Simulation summary

Task: estimate the PBEsol ΔSCF on r2SCAN geometries result for the P_Si–Y_Zr center in zircon (ZrSiO₄) (charge 0, atom: P with 4 O at 1.53 to 1.55 Å, part of the defect) (remark: such values missed their lab check, which had only other elements).
Answer: P 2p core-level binding energy shift relative to substitutional P on the Si site in charge state +1 -0.39 eV

Q: What does HSE06 ΔSCF on r2SCAN geometries give for the C_P–P_In center in zinc-blende indium monophosphide in F4̄3m, cubic (charge -1, atom: P with 1 C at 1.73 Å, part of the defect) (remark: such values missed their lab check, which had only other elements; one k-point can split like atoms by about 0.3 eV)?
A: The change in phosphorus 2p binding energy from its perfect-crystal value is 1.24 eV.

Q: What does PBEsol ΔSCF on r2SCAN geometries give for the Mg_Ga–S_P center in cubic gallium monophosphide (charge 0, atom: P with 3 Ga at 2.32 to 2.34 Å and 1 Mg at 2.45 Å, 2.5 Å from the defect) (remark: such values missed their lab check, which had only other elements; one k-point can split like atoms by about 0.3 eV)?
A: The change in phosphorus 2p binding energy from its perfect-crystal value is -0.50 eV.

Task: estimate the PBEsol ΔSCF on r2SCAN geometries result for the P_Ge–S_Ge center in α-germanium (at the measured lattice, charge +1, atom: P with 3 Ge at 2.34 to 2.35 Å, part of the defect) (remark: such values missed their lab check, which had only other elements; one k-point can split like atoms by about 0.3 eV; less sure, as charge may have moved towards the hole).
Answer: P 2p core-level binding energy shift relative to substitutional P on the Ge site in charge state +1 -1.02 eV